Computed values

Formula, Space group, System, Functional, CB valley factor
Al3AsP2, "I-4m2, no. 119", carriers: electrons, "PBEsol, with HSE06's band energies", 2.5
LiNbIrGa, "F-43m, no. 216", carriers: electrons, "PBEsol, with HSE06's band energies", 3.0